First-principles data

At the r²SCAN+rVV10 level, a-Al$_2$O$_3$-SrO (molar ratio 56.2:43.8) (remark: a learned potential made the glass) shows a high-frequency dielectric constant of 2.82 and an ε$_s$ of 9.86.
At the r²SCAN+rVV10 level, a-Ge$_{45}$Te$_{39}$Se$_{16}$ (remark: a learned potential made the glass; this method failed its lab check; its conductivities tend to be low) shows a κ$_{AF}$(600 K) of 0.163 W/(m·K).
At the DFT-HSE06 level, the Cu interstitial in a-In$_{40}$O$_{60}$ (mean over sites) (remark: this method missed its lab check; a learned potential made the glass; only 1 of 6 sites gave a value) shows a vertical defect level above E$_v$, charge state +2 to +1 of 2.80 eV and a vertical transition level (+2 → +1), depth below the conduction band minimum of -0.60 eV.
According to r²SCAN+rVV10, a-B$_{0.8}$H$_{0.2}$ (mass density 1.748 g cm⁻³) (remark: a learned potential made the glass; the alloy has partly unmixed) has a c$_v$ (harmonic, 100 K) of 0.191 J/g·K, a c$_v$ (harmonic, 150 K) of 0.431 J/g·K, a c$_v$ (harmonic, 200 K) of 0.717 J/g·K, a c$_v$ (harmonic, 250 K) of 1.00 J/g·K, a c$_v$ (harmonic, 300 K) of 1.26 J/g·K and a c$_v$ (harmonic, 400 K) of 1.66 J/g·K.
At the r²SCAN+rVV10 level, a-SnO$_2$-Ga$_2$O$_3$ (molar ratio 88.3:11.7) (remark: a learned potential made the glass; this method failed its lab check; its conductivities tend to be low) shows a κ$_{AF}$(600 K) of 0.985 W/(m·K).
At the r²SCAN+rVV10 level, amorphous Ta39Al37Zr24 oxide (remark: a learned potential made the glass; this method failed its lab check; its conductivities tend to be low) shows a diffuson thermal conductivity (Allen-Feldman) at 300 K of 0.825 W/(m·K) and an α(300 K) of 0.350 mm²/s.
At the r²SCAN+rVV10 level, a-S$_{40}$Sb$_{32}$As$_{28}$ (remark: a learned potential made the glass; this method failed its lab check; its conductivities tend to be low) shows a κ$_{AF}$(600 K) of 0.176 W/(m·K).
According to DFT-r2SCAN, Nb on W's site in amorphous WO3 (mean over sites) (remark: the same calculation in HSE06 failed its lab check; a learned potential made the glass) has a (0/1-) acceptor level above the valence band of 0.48 eV, a (1-/2-) double acceptor level above the valence band of 2.69 eV, a (2-/3-) triple acceptor level above the valence band of 2.89 eV and a (1-/3-) transition level above the valence band of 2.79 eV.
According to r²SCAN+rVV10, a-TiO$_2$-Nb$_2$O$_5$-SiO$_2$ (molar ratio 82.2:11.1:6.7) (remark: a learned potential made the glass) has a c$_v$ (harmonic, 500 K) of 0.755 J/g·K and a c$_v$ (harmonic, 600 K) of 0.785 J/g·K.
At the r²SCAN+rVV10 level, a-Te$_{64}$Ge$_{17}$Si$_{14}$Sb$_5$ (remark: a learned potential made the glass) shows a mass density ρ$_m$ of 5.005 g/cm³, a Young's modulus of 18.802 GPa, an average coordination number of 2.687, an avg. bond length of 2.644 Å and an energy of formation of 0.030 eV per atom.
According to r²SCAN+rVV10, a-ZrO$_2$-TiO$_2$-Bi$_2$O$_3$ (molar ratio 55.6:33.3:11.1) (remark: a learned potential made the glass) has a dens. of 5.85 g/cm³.
According to r²SCAN+rVV10, a-In$_2$O$_3$-GeO$_2$-SnO$_2$-WO$_3$ (molar ratio 37.9:29:19.3:13.8) (remark: a learned potential made the glass) has a Cahill-Pohl minimum thermal conductivity at 300 K of 0.84 W/(m·K), a Cahill minimum lattice thermal conductivity κ$_{min}$ at high temperature of 0.92 W/(m·K), a longitudinal sound velocity of 4.62 km/s and a shear wave velocity of 2.35 km/s.
According to DFT-HSE06, Ba on In's site in amorphous InGaZnO4 (mean over sites) (remark: this method missed its lab check; a learned potential made the glass) has a vertical defect level above E$_v$, charge state 0 to -1 of 2.43 eV and a vertical transition level (0 → -1), depth below the conduction band minimum of 0.24 eV.
According to r²SCAN+rVV10, a-S$_{44}$Te$_{32}$Sb$_{15}$Ge$_9$ (remark: a learned potential made the glass; this method failed its lab check; its conductivities tend to be low) has a diffuson thermal conductivity (Allen-Feldman) at 300 K of 0.151 W/(m·K) and an α(300 K) of 0.117 mm²/s.
At the r²SCAN+rVV10 level, a-Ag$_{25}$Se$_{75}$ (remark: a learned potential made the glass; this method failed its lab check; its conductivities tend to be low) shows a κ$_{AF}$(100 K) of 0.177 W/(m·K), a κ$_{AF}$(150 K) of 0.186 W/(m·K), a κ$_{AF}$(200 K) of 0.189 W/(m·K), a κ$_{AF}$(250 K) of 0.191 W/(m·K), a κ$_{AF}$(400 K) of 0.193 W/(m·K) and a κ$_{AF}$(500 K) of 0.193 W/(m·K).
At the DFT-r2SCAN level, a Sc atom occupying a Ta site in a-O$_{71.43}$Ta$_{28.57}$ (mean over sites) (remark: the same calculation in HSE06 failed its lab check; a learned potential made the glass) shows a (0/1-) acceptor level above the valence band of 1.26 eV, a (1-/2-) double acceptor level above the valence band of 0.63 eV and a (0/2-) transition level above the valence band of 0.94 eV.